DFT results

Li₅AgCl₆ in C2/m, no. 12, under biaxial strain of +2% in the (010) plane, other dimensions fixed by LDA -> mean distance to the nearest neighbour 2.530 Å, shortest distance from Cl to its first shell of neighbours 2.492 Å, longest distance from Cl to its first shell of neighbours 2.674 Å
CoNiO₂ in P2/m, no. 10, under biaxial strain of +2.4% in the (100) plane, other dimensions fixed by PBE -> mean distance to the nearest neighbour 2.120 Å, shortest distance from Co to its first shell of neighbours 2.120 Å, longest distance from Co to its first shell of neighbours 2.178 Å
RuCoNi2Si8 in Cm, +1.8% shear strain between [100] and [010] by PBE -> mean distance to the nearest neighbour 2.336 Å, shortest distance from Si to its first shell of neighbours 2.313 Å, longest distance from Si to its first shell of neighbours 2.970 Å
SiGeO4 in P-4m2, on the lattice of TiGeO4 by rev-vdW-DF2 -> mean distance to the nearest neighbour 1.811 Å, mean distance from the Si site to its 4 nearest neighbours 1.784 Å
CrNbCN in R3m, +4.5% shear strain between [11-20] and [1-100] by PBE -> mean distance to the nearest neighbour 2.081 Å, shortest distance from Cr to its first shell of neighbours 1.998 Å, longest distance from Cr to its first shell of neighbours 2.302 Å
CdBi2 in P6/mmm, on the lattice of TlBi2 by PBE -> mean distance to the nearest neighbour 3.353 Å, mean distance from the Cd site to its 14 nearest neighbours 3.687 Å
AuLi in P6₃/mmc, no. 194 by PBEsol (remark: doubtful) -> mean distance to the nearest neighbour 2.637 Å, lattice constant c 5.355 Å, mean distance from the Li site to its 6 nearest neighbours 2.637 Å
GeReS₂Se₂ in P3m1, no. 156, using the PdReS₂Se₂ cell parameters by rev-vdW-DF2 -> mean distance to the nearest neighbour 2.464 Å, mean distance from the Ge site to its 6 nearest neighbours 2.492 Å